Calculations on a C atom (bonded to 3 H and N; one of 4 alike) of intact adsorbed Hf(NEtMe)4 on bare W(110) (coverage 0.67 per nm²) with r²SCAN on r²SCAN+rVV10 geometries yield a Bader charge of C (ground state) of 0.28 e, a Bader charge of C (with the core hole, counting its charge) of -0.81 e, an adsorbate's gain of Bader electrons with the core hole (which overstates the charge transfer) of 0.55 and a range of the initial-state C 1s shifts over the like atoms (highest less lowest) of 0.20 eV.
With r²SCAN+rVV10, we obtain for the etch step *Al + *OH + HF(g) + H2O(g) → *Al-F + H2O(g) + H2O(g) (HF turning OH into H2O, with H2O as the proton's relay) on hydroxylated α-Al2O3(0001) surface (15.3 bridging OH/nm²) (surface unit cell of 1.37 nm²) (remark: not checked against measurements) a co-adsorption energy of both molecules before reaction (negative if bound) of -1.39 eV and a reaction energy (from the separated reactants to the separated products, at the best site found) of -0.74 eV.
With PBEsol on HSE06 geometries, we obtain for the complex formed by substitutional indium and substitutional sulfur (In_Si–S_Si) in diamond cubic Si (charge 0, spin 1/2, about C3v symmetry, nucleus: Si with 4 Si at 2.36 to 2.37 Å, 5.87 Å from the atom with the most spin, mean of 6 alike) (remark: probably depends on the cell's size) a net spin on the atom (in its Voronoi cell) of 0.008 electrons.
Calculations on the reaction AlI3* → AlI2* + I* on Al-terminated γ-TiAl(110) precovered with 3.7 CH3CH(CH3)O per nm² (1.37 nm² surface supercell) with harmonic transition-state theory on optB88-vdW//rev-vdW-DF2 (remark: the same calculation in rev-vdW-DF2 missed its lab check on clean surfaces' barriers; the saddle has no imaginary mode on a rigid slab; the layer rearranges into a higher form than its reference, and a lower one may exist; the search may have missed a lower arrangement of the layer; the barrier may be too low, as DFT didn't follow the whole path; any barrier to entering the layer is left out; an earlier saddle may be higher; may be too fast, as any rise to the separated fragments isn't counted) yield a log10 of the reaction probability per collision from the gas (300 °C, if the layer doesn't block it) of -0.5.